Calculated properties

TiNi2Al3 (P4/mmm), Mn substituting for Ti, 1 in 4 by HSE06 => D(E) averaged from about 0.4 eV below to about 0.4 eV above E_F 0.306 states/eV per atom, spin polarisation in the vicinity of the Fermi level 0.38 %, total spin moment per cell 3.599 Bohr magnetons, largest atomic spin magnetic moment 3.964 Bohr magnetons